Simulation summary

Mg$_{2}$GeSiN$_{4}$ [Pc] by vdW-DF → electron effective mass 0.31 m₀
cubic perovskite CsMgF$_{3}$, +2.4% biaxial strain parallel to (001) by PBE → strain-induced change in total energy 5.152 meV atom⁻¹, average in-plane stress (tensile positive) 2.135 GPa
sodium tantalum niobium oxide Na$_{2}$TaNbO$_{6}$ [Fm$\bar{3}$m], external pressure of 12 GPa by PET-MAD-S 1.6+D3(BJ) (machine-learned potential) → mean atomic volume 11.6 Å^3/atom
W2AlN [P63/mmc] by PBE → lowest zone-centre optic mode frequency (negative when imaginary) 16.47 cm^-1
anatase-type ZrO$_{2}$ [I4$_{1}$/amd], under uniaxial strain of +3% in the [001] direction by HSE06@PBE → calculated E$_{gap}$ 6.06 eV [experiment: unstrained ZrO2 (phase not stated): band gap 5.8 eV]
Pb$_{4}$Zr$_{2}$Sb$_{2}$O$_{13}$ [Imm2] by r²SCAN → hole effective mass m$_{h}$* harmonically averaged over directions 0.963 m₀
zinc vanadium iron oxide ZnVFeO$_{4}$ [Cmcm] by PBE+U → maximum local spin moment 3.750 μ_B
NaCl-type KBr by PBEsol → calculated density 2.816 g/cm3, average nearest-neighbor distance 3.274 angstrom, unit-cell parameter a 6.547 angstrom, ⟨d$_{NN}$⟩ (Br site, 6-fold coordination) 3.274 angstrom [experiment: density 2.75 g/cm³ (rocksalt), a = 6.59 Å (298 K)]
Al$_{8}$C$_{3}$Si$_{3}$ [Cm], -1% biaxial strain parallel to (001) by PBE → unit-cell parameter a 18.71 angstrom, lattice parameter b 3.125 angstrom, length of lattice vector c 7.565 angstrom, calculated density 2.537 g/cm3, average nearest-neighbor distance 2.144 angstrom, shortest C–neighbor distance in the first coordination shell 1.963 angstrom
Y-Pd-In-Sn compound Y$_{2}$PdInSn$_{4}$ [P4/mmm] by PBEsol → ΔH$_{f}$ -0.61 eV atom⁻¹
fcc Ag by rSCAN → DOS within ~0.2 eV of E$_{F}$ 0.258 states/eV per atom, mean carrier speed at the Fermi energy 14.71 10⁵ m/s
AlB2-type NbB$_{2}$ [P6/mmm], under uniaxial strain of +1% in the [0001] direction by LDA → DOS within ~0.2 eV of E$_{F}$ 0.342 states/eV per atom, mean carrier speed at the Fermi energy 8.264 10⁵ m/s
B$_{5}$N$_{2}$P$_{3}$ [Imm2] by PET-OMAD-S (machine-learned potential) → bulk elastic modulus 212 GPa
BiP$_{3}$Se$_{2}$Te$_{4}$ [Imm2] by MACE-MPA-0 (machine-learned potential) → mean atomic volume 26.3 Å^3/atom
rocksalt CoO [Fm$\bar{3}$m] by PET-OMat-S (machine-learned potential) (remark: not the ground state) → G$_{H}$ 68.99 GPa, VRH Young's modulus 181.3 GPa, elastic tensor component C$_{11}$ 259.2 GPa, elastic tensor component C$_{12}$ 114.6 GPa, elastic tensor component C$_{44}$ 66.86 GPa, ν$_{H}$ 0.314 [experiment: shear modulus 72.18 GPa (rock salt, single crystal, 303 K, Hill average from single-crystal constants, ultrasonic pulse), Young's modulus 170 GPa, C11 261.23 GPa (single crystal, 298 K), C12 146.99 GPa (single crystal, 298 K), C44 86 GPa (NaCl structure), Poisson's ratio 0.328 (rock salt, single crystal, 300 K, Hill average from single-crystal constants, resonance)]
NiCu7In4 [P-3m1] by r²SCAN → mean atomic volume 14.6 Å^3/atom
lithium manganese niobium oxide Li$_{2}$MnNb$_{3}$O$_{8}$ [R3m] by PBE → maximum local spin moment 3.466 μ_B
Cr$_{2}$F$_{3}$Cl$_{3}$, 2D sheet by HSE03 (remark: doubtful) → ionisation energy 8.03 eV
Li$_{2}$SrSiO$_{4}$ [P3$_{1}$21], external pressure of 5 GPa by HSE06@PBE → calculated E$_{gap}$ 6.68 eV
MgZn3Te4 [Cm] by PBEsol → mean atomic volume 29.2 Å^3/atom
Hg$_{2}$SSe [R$\bar{3}$m], cell parameters taken from Pb$_{2}$SSe by PBEsol → DOS within ~0.2 eV of E$_{F}$ 0.641 states/eV per atom, mean carrier speed at the Fermi energy 3.830 10⁵ m/s
tungsten molybdenum nitride W$_{3}$Mo$_{5}$N$_{8}$ [P$\bar{3}$m1], -1% biaxial strain parallel to (0001) by r²SCAN → perpendicular strain ε$_{⊥}$ along the (0001) normal 0.556 %
tin lead sulfide SnPbS$_{2}$ [P4/mmm], +3% [110]/[001] shear strain by revPBE → strain-induced change in total energy 1.505 meV atom⁻¹, shear stress component 0.598 GPa
orthorhombic SrH$_{2}$ by PBEsol+D3(BJ) → hole effective mass m$_{h}$* harmonically averaged over directions 2.492 m₀